Calculated properties

MoOCl₄(a) + Si(a) → MoOCl₃(a) + SiCl(a) on Mo₃Si(110) (Si-terminated) was studied in harmonic transition-state theory on rev-vdW-DF2 (remark: this method missed its lab check on barriers), where its common logarithm of the rate constant of the forward reaction in s⁻¹ per site, at 200 °C and unit coverages equals 6.0, its common logarithm of the rate constant of the forward reaction in s⁻¹ per site, at 300 °C and unit coverages equals 7.2, its common logarithm of the rate constant of the forward reaction in s⁻¹ per site, at 400 °C and unit coverages equals 8.1 and its base-10 logarithm of the per-site reverse rate constant in s⁻¹ at 300 °C and unit coverages equals 4.4.
Within r2SCAN+rVV10, wurtzite GaN with Sc on 50% of the cation sites, with the dopants confined to every second basal plane (stress-free, Ga24Sc24N48 cell, lowest unconstrained path found for polarization reversal in 48 formula units) is found to have a transition-state cell volume normalised by the number of cation sites of 26.00 Å³, a lattice parameter ratio c/a of the transition-state structure of 1.568 and a calculated VBM–CBM gap (at the transition state) of 2.29 eV.